Simulation summary

Formula & Symmetry & Case & Theory & Result \\
\hline
monoclinic VWCN & Pm & - & r²SCAN & electronic density of states near the Fermi level (within about 0.2 eV) 0.108 states/eV per atom \\
rhombohedral Sc$_{4}$Ir$_{2}$Au & R$\bar{3}$m & - & GGA-PBEsol & electronic density of states near the Fermi level (within about 0.2 eV) 0.499 states/eV per atom; Hill shear modulus 48.47 GPa; E$_{Hill}$ 129.2 GPa; C$_{11}$ 190.1 GPa; C$_{12}$ 104.0 GPa; C$_{13}$ 96.25 GPa \\
orthorhombic ScHfIr$_{2}$ & Cmmm & - & HSE & electronic density of states near the Fermi level (within about 0.2 eV) 0.267 states/eV per atom; average electron speed at the Fermi level 8.092 10⁵ m/s \\
ScPt2Ni & P4/mmm & - & r2SCAN+SOC & electronic density of states near the Fermi level (within about 0.2 eV) 0.523 states/eV per atom; largest single-site spin moment (m$_{max}$) 0.559 Bohr magnetons; maximum absolute m$_{orb}$ over all atomic sites 0.025 Bohr magnetons \\
orthorhombic Zr$_{2}$PtPd & Cmmm & - & GGA-PBEsol & electronic density of states near the Fermi level (within about 0.2 eV) 1.056 states/eV per atom; average electron speed at the Fermi level 4.547 10⁵ m/s \\
orthorhombic VRu$_{3}$ & Pmm2 & - & HISS & electronic density of states near the Fermi level (within about 0.2 eV) 0.658 states/eV per atom; average electron speed at the Fermi level 4.373 10⁵ m/s \\
tetragonal La$_{3}$AuZn$_{2}$ & P4/mmm & - & vdW-DF2 & electronic density of states near the Fermi level (within about 0.2 eV) 1.142 states/eV per atom \\
orthorhombic Al$_{4}$PNSb$_{2}$ & Amm2 & - & GGA-PBEsol & electronic density of states near the Fermi level (within about 0.2 eV) 0.275 states/eV per atom \\
ε-TaN & P$\bar{6}$2m & - & rev-vdW-DF2 & electronic density of states near the Fermi level (within about 0.2 eV) 0.095 states/eV per atom \\
tetragonal GdSnN & P4/nmm & at 1 gigapascals & HSEsol & electronic density of states near the Fermi level (within about 0.2 eV) 0.364 states/eV per atom; spin polarisation in the vicinity of the Fermi level 33.75 %; largest single-site spin moment (m$_{max}$) 6.915 Bohr magnetons \\
Ti4CN3 & P2/m & - & HSE12 & electronic density of states near the Fermi level (within about 0.2 eV) 0.227 states/eV per atom \\
tetragonal ordered Hf$_{0.5}$Zr$_{0.5}$VSi & I4mm & at the lattice parameters of HfZrNb$_{2}$Si$_{2}$ & HSE & electronic density of states near the Fermi level (within about 0.2 eV) 0.413 states/eV per atom \\